Calculated properties

## amorphous Ga-Zn-O with Ga:Zn = 1:1, O atom (bonded to 3 Ga and 1 Zn; 3.72 Å from the defect) at an O vacancy holding two H (charge +2; as one H on metal and a hydroxyl; the missing O was bonded to 2 Ga and 1 Zn; nearest metals Ga at 1.7 Å, Ga at 1.9 Å, Zn at 2.3 Å, Zn at 2.7 Å and Ga at 3.4 Å)
LAK on r2SCAN geometries results
remark: such values missed their lab check; a learned potential made the glass
¹⁷O quadrupolar coupling constant C_Q: 3.79 MHz

## fluorine-terminated β-phase Ga<sub>2</sub>O<sub>3</sub>(010), terminal F 2.9 nm⁻², bridging F 8.7 nm⁻², etch step *GaF3 + HCl(g) → *GaF3-Cl + H (on 1 O), where Cl is shared with Ga (HCl splitting its H-Cl bond), 1.37 nm² supercell
rev-vdW-DF2//r2SCAN+rVV10 results
remark: not checked against measurements; other bonds change too; the product isn't quite the equation's; the surface is metastable, as it has a lower form
relative energy of the product (separated reactants = 0): -0.81 eV